Simulation summary

## Ge (space group Fd-3m), sheared along [11-2] on (111) with all other stress components relaxed to a constant 2 GPa hydrostatic tension, stress and strain in excess of their hydrostatic values
r2SCAN meta-GGA results
shortest Ge-Ge distance (among the unstrained crystal's neighbours, at the highest stress): 2.47 Å
longest Ge-Ge distance (among the unstrained crystal's neighbours, at the highest stress): 2.56 Å